wurtzite ZnO (space group P63mc), Cu on Zn's site next to a vacancy of O, charge 0, spin 1/2, about Cs symmetry, nucleus: Cu with 3 O at 1.91 to 1.95 Å, part of the defect and with the most spin / HSE06 (remark: not checked against measurements; this charge is never the stable one; the sign means little, as η is near 1) / nuclear quadrupole coupling constant e²qQ/h of ⁶³Cu 114 MHz / η_Q 0.95